plumbic oxide (space group P$\bar{3}$m1, No. 164) | HSE06 | calculated band gap 1.61 eV; vs experimental value: PbO2 (β, P42/mnm): optical gap 1.7 eV
Ti$_3$IrO (space group Pnma, No. 62) | r2SCAN | density 8.66 g/cm³ | energy above competing phases 3 meV/atom | cohesive energy 6.40 eV/atom | states at Fermi level 0.63 per eV per atom